With hybrid DFT (HSE06), we obtain for Cr in an interstitial position in zinc blende ZnS a distance from the Cr atom to its nearest neighbour, S (charge +2) of 2.53 Å and a distance from the Cr atom to its nearest neighbour, S (charge +1) of 2.40 Å.